DFT results

ordered BaSe0.75Te0.25 in #139, +1% [110] uniaxial strain by WC -> volume per atom 37.2 A^3/atom
ordered W0.8Mo0.2 in #69, +2.4% [010] uniaxial strain by DFT-PBEsol -> volume per atom 15.8 A^3/atom
ordered In0.25Al0.75P0.75As0.25 in #156 by r²SCANh -> volume per atom 22.2 A^3/atom
Ni2Ti in #227, +0.8% [001] uniaxial strain by EAM (force field) -> volume per atom 12.9 A^3/atom